Simulation summary

r2SCAN on HSE06 geometries predicts that substitutional sodium on the zinc site adjacent to substitutional nitrogen on the oxygen site (NaZn–NO) in zincite (OZn) (charge +2, spin 1, about C1 symmetry, nucleus: Na with 3 O at 2.13 to 2.21 Å and 1 N at 2.77 Å, part of the defect, 2.77 Å from the atom with the most spin) (remark: the isotropic part lacks core polarization) has an isotropic ²³Na HFCC of 4.14 MHz and a ²³Na axial hyperfine parameter b (with A∥ = a + 2b) of 1.26 MHz. r2SCAN predicts that helium trapped by the nitrogen vacancy in NTa [P-62m, #189] (He coordinated by 3 Ta and 1 N) has a net Bader charge of helium of -0.17 e and a QTAIM atomic basin volume of He of 3.8 Å^3. ωB97X-D3(BJ) predicts that the gas-phase abstraction Ru(acac)2(CO)2 + OH → Ru(CH3C(O)CHC(CH2)O)(acac)(CO)2 + H2O (acac: acetylacetonate) has a Ru Hirshfeld charge (first product) of 0.45 e, a r(O–H) for the bond formed in the second product of 0.96 Å, a Mayer bond order (MBO) of the newly formed O–H bond in the second product of 1.00 and a Hirshfeld partial charge q(O) in the second product of -0.33 e. r2SCAN with semicore states gives an O atom (bonded to 3 Ga at 1.84 to 2.05 Å) in amorphous Ga-Zn oxide (Ga:Zn = 5:1) (defect-free, quenched sample 8) (remark: such values missed their lab check; a learned potential made the glass) a ¹⁷O quadrupole coupling C_Q (eQV_zz/h) of 5.16 MHz.